First-principles data

Calculations on the reaction Y(MeCp)3 → C18H20Y* + H* (by C-H scission, on the surface's metal atoms; Y(MeCp)3 = tris(methylcyclopentadienyl)yttrium) on bare (100) face of TiN (in-plane cell area 1.16 nm²) with r²SCAN+rVV10 yield a dTS(C–H) of the bond cleaved in the reaction of 1.46 angstrom, a lower bound on the imaginary frequency of the transition state of 1149 cm^-1 and a zero-point correction to the TS energy referenced to the separated reactants of -0.23 eV.
Calculations on tris(cyclopentadienyl)lanthanum adsorbed on a full inhibitor layer of butanethiol (bound by BuSH → C4H9S* + ½ H2; 6.1 per nm²), less one molecule per cell, on clean W(110) (surface cell area 1.48 nm², p = 10 Pa) with transition-state theory on rev-vdW-DF2//r²SCAN+rVV10 (remark: not checked against measurements; the reference layer relaxed to a lower form; with estimated vibrations) yield a common logarithm of the fraction of sites occupied by the intact molecule at equilibrium at 250 °C, disregarding reactions of -7.8.
With optB88-vdW//r²SCAN+rVV10, we obtain for the reaction Ru(EtCp)2 → C14H17Ru* + H* (by C-H scission; Ru(EtCp)2 = bis(ethylcyclopentadienyl)ruthenium) at a full inhibitor layer of aniline (bound by aniline → C6H6N* + ½ H2; 3.9 per nm²), less one molecule per cell, on clean Cu(100) (in-plane cell area 1.01 nm²) (remark: not checked against measurements; crowded by its periodic images; the inhibitors move aside, over an unknown barrier) a barrier height measured from the adsorbed state of 1.51 eV.
Calculations on tricarbonyl(trimethylenemethane)ruthenium adsorbed on a full inhibitor layer of (tert-butyl)(dimethylamino)dimethylsilane (bound by SiMe2(tBu)(NMe2) → SiC8H20N* + ½ H2; 1.9 per nm²), less one molecule per cell, on bare Ru(0001) (1.57 nm² cell, gas at 10 Pa) with transition-state theory on rev-vdW-DF2//r²SCAN+rVV10 (remark: not checked against measurements; with estimated vibrations) yield a common logarithm of the fraction of sites occupied by the intact molecule at equilibrium at 250 °C, disregarding reactions of 0.0.
Calculations on bis(ethylbenzene)molybdenum adsorbed on a-HfO2 (6.7 OH/nm²) (in-plane cell area 1.19 nm²) with HSE06-D3(BJ)//r²SCAN+rVV10 (remark: not checked against measurements; crowded by its periodic images; one patch of a glass that a learned potential made) yield a non-dissociative adsorption energy (negative if bound) of -1.65 eV.
With transition-state theory on r²SCAN+rVV10, we obtain for H2O adsorbed on a full inhibitor layer of octylphosphonic acid (bound by OctPO3H2 + OH* → PC8H18O3* + H2O; 4.1 per nm²) on a-SiO2 (4.1 OH/nm²) (surface cell area 1.45 nm², p = 10 Pa) (remark: this method missed its lab check on layers' densities and losses; one patch of a glass that a learned potential made; the reference surface relaxed to a lower form; the slab has a lower form) a common logarithm of the fraction of sites occupied by the intact molecule at equilibrium at 250 °C, disregarding reactions of -4.5.
With transition-state theory on r²SCAN+rVV10, we obtain for (tert-butylimido)tris(dimethylamido)tantalum adsorbed on a full inhibitor layer of aniline (bound by aniline → C6H6N* + ½ H2; 2.6 per nm²), less one molecule per cell, on bare Mo(110) (1.54 nm² cell) (remark: not checked against measurements; its electronic state is in doubt; with estimated vibrations) an Arrhenius E_des for intact molecular desorption at 250 °C of 1.05 eV, a log10(ν_des / s⁻¹) for desorption of the intact molecule at 250 °C of 19.8, a log10[k_des,mol (s⁻¹)] at 150 °C of 7.2, a log10[k_des,mol (s⁻¹)] at 250 °C of 9.7 and a log10[k_des,mol (s⁻¹)] at 350 °C of 11.3.
Calculations on tricarbonyl(trimethylenemethane)ruthenium adsorbed on pristine amorphous Al2O3 (in-plane cell area 1.11 nm²) with transition-state theory on rev-vdW-DF2//r²SCAN+rVV10 (remark: this method missed its lab check on desorption; one patch of a glass that a learned potential made; the adsorbed molecule has a nearly broken bond) yield an Arrhenius E_des for intact molecular desorption at 250 °C of 1.07 eV, a log10[k_des,mol (s⁻¹)] at 150 °C of 5.3, a log10[k_des,mol (s⁻¹)] at 250 °C of 7.8, a log10[k_des,mol (s⁻¹)] at 350 °C of 9.4 and a log10[k_des,mol (s⁻¹)] at 450 °C of 10.6.